[r2SCAN+rVV10] ordered GeSe0.875S0.125 in P-1, (001) slab, 4 Ge termination above Se3S: specific surface energy = 0.26 J/m²
[DFT-HSE06] GaP, substitutional zinc on the gallium site paired with a vacant phosphorus site: ε(2+/0) − E_v = 0.46 eV, E_c − ε(2+/0) = 1.78 eV, ε(0/-) − E_v = 1.53 eV, E_c − ε(0/-) = 0.70 eV, ε(-/2-) − E_v = 1.70 eV, E_c − ε(-/2-) = 0.54 eV
[DFT-r2SCAN] ordered Hf0.5Zr0.5O2 in Pc, substitutional scandium on the hafnium site paired with substitutional tungsten on the hafnium site, ordered alloy phase: ε(2+/+) − E_v = -0.16 eV, ε(+/0) − E_v = 2.65 eV, ε(0/-) − E_v = 2.96 eV, ε(-/2-) − E_v = 4.11 eV
[DFT-HSE06] CaSeO4 in I41/a, interstitial O: ε(2+/+) − E_v = 1.44 eV, E_c − ε(2+/+) = 4.34 eV, ε(+/0) − E_v = 1.84 eV, E_c − ε(+/0) = 3.94 eV, ε(0/2-) − E_v = 3.85 eV, E_c − ε(0/2-) = 1.93 eV
[DFT-r2SCAN] FePd5 in Cmmm, (001) surface, ending in 3 Pd over FePd2: workfunction = 4.88 eV
[DFT-HSE06] GaAs, substitutional sulfur on the arsenic site paired with substitutional tellurium on the arsenic site (remark: the host may rearrange around S_As–Te_As(0)): total magnetic moment in charge state 0 = 0 μB
[DFT-r2SCAN] Heusler Ru2FeSi, (111) slab, Ru termination above Fe: workfunction = 4.00 eV
[DFT-r2SCAN] CoNiAs4 in P2/m, (100) slab, half a plane of Ni termination above As: azimuthally averaged tensile surface stress = 0.7 N/m
[r2SCAN+rVV10] Ba5Fe4S11 in Pmn21, (100) slab, S termination above Ba and BaS, from the bulk band edges: electron affinity χ = 3.24 eV
[DFT-r2SCAN] Ba4ZrO6 in R-3c: E_above_hull = 53 meV per atom, cohesive energy per atom = 5.91 eV atom⁻¹, mass per unit volume = 6.05 g/cm^3
[r2SCAN+rVV10] BaCaSbI in R-3m: formation energy per atom = -1.55 eV atom⁻¹
[r2SCAN+rVV10] AgCdInS3 in Cm, (010) slab, AgCdInS3 termination above AgCdInS3: specific surface energy = 0.54 J/m²
[r2SCAN with HSE06 band edges] AgGaGeS4 in I-4, substitutional aluminum on the germanium site, in the growth regime where the defect forms most readily (remark: further charges may be stable): formation energy (charge +1, Fermi level at VBM) = 1.37 eV, formation energy (charge 0, Fermi level at VBM) = 0.98 eV, formation energy (charge -1, Fermi level at VBM) = 1.59 eV
[DFT-r2SCAN] SrMgSn in Pnma, neutral Sr vacancy, Sr-rich: unrelaxed defect formation energy = 2.77 eV, change in net magnetic moment = 0.0 μB
[r2SCAN+rVV10] BaSr3Ir in Pmn21: first-neighbor distance r(Ba–Ir) = 2.83 Å, first-neighbor distance r(Sr–Ir) = 2.92 Å
[DFT-r2SCAN] Mg2RhPt in Fm-3m, (111) surface, ending in half a plane of Pt over Mg: specific surface energy = 2.00 J/m²
[DFT-r2SCAN] Li2O in Pnma, (100) surface, ending in Li over Li and 2 O: specific surface energy = 0.81 J/m²
[r2SCAN+U] HfMoO4 in C2/m, (010) slab, O termination above HfMoO2: local moment on the molybdenum atoms nearest the surface = 1.06 μB
[DFT-r2SCAN] Bi2O2Te0.25Se0.75 in I4/mmm, random alloy: cell volume per atom = 19.1 Å3/atom
[PBE0] monoclinic ZrO2 in P21/c, substitutional niobium on the zirconium site paired with interstitial oxygen (remark: Nb_Zr–O_i(+1) is lower with its parts further apart): binding energy (Nb_Zr (q = +1) + O_i (q = 0) ⇌ (Nb_Zr–O_i) (q = +1), positive if bound) = -0.18 eV
[r2SCAN with HSE06 band edges] BaRh2Ge4S6 in Pbca, vacant barium site, in the growth regime where the defect forms most readily (remark: further charges may be stable): formation energy with the Fermi level at midgap = 0.83 eV
[r2SCAN+rVV10 with HSE06 band edges] rocksalt SrSe, interstitial strontium, in the growth regime where the defect forms most readily (remark: further charges may be stable): formation energy (charge +2, Fermi level at VBM) = -0.99 eV, formation energy (charge +1, Fermi level at VBM) = 1.83 eV
[DFT-r2SCAN] La3Cu2Al3 in Cmcm, (001) surface, ending in LaAl over La: workfunction = 2.87 eV
[DFT-r2SCAN] Sr3Ga3Al in C2/m, (20-1) slab, Sr termination above Sr and SrGa: workfunction = 2.46 eV
[r2SCAN with HSE06 band edges] Sc2Mo3O12 in Pbcn, interstitial oxygen (remark: further charges may be stable): zero-phonon energy for hole capture at a centre of charge -2 = 3.15 eV, Franck–Condon relaxation energy on hole trapping by the -2 charge state = 1.49 eV, average phonon energy ⟨ħω⟩ for hole trapping at a defect of charge -2 = 43 meV, lower bound on the Huang–Rhys factor S for hole capture in charge state -2 = 34.5, ΔE_b (classical, nonradiative hole capture, q = -2) = 0.46 eV, photoluminescence peak energy for radiative recombination of a valence-band hole with the defect in charge state -2 = 1.65 eV
[r2SCAN with HSE06 band edges] BaCa2MgSi2O8 in P-3, vacant barium site, in the growth regime where the defect forms most readily (remark: further charges may be stable): formation energy with the Fermi level at midgap = 0.16 eV
[DFT-HSE06] Cu2Ga2SeS3 in C2, (20-1) slab, S termination above Ga, from the bulk band edges: electron affinity χ = 4.01 eV
[DFT-HSE06] Mg4Se3S in Pmn21, (100) surface, ending in Mg2SeS over Mg2Se2, from the bulk band edges: ionization potential (IP) = 6.84 eV
[DFT-HSE06] Ag2Zr(SeO3)2F2 in Cmce, F vacancy, site 8f at 0 0.15 0.39: ε(+/-) − E_v = 2.65 eV, E_c − ε(+/-) = 1.11 eV
[DFT-r2SCAN] alpha-BaZrF6, neutral vacant zirconium site, zirconium-rich environment: formation energy E_f = 21.87 eV
[DFT-r2SCAN] Rh2FeSb in I4/mmm: Rh local moment = 0.25 μB, Fe local moment = 3.21 μB
[r2SCAN+rVV10 with HSE06 band edges] chalcopyrite CdSnP2 in I-42d, Sn vacancy, in the growth that favours it most: formation energy with the Fermi level at midgap = 1.83 eV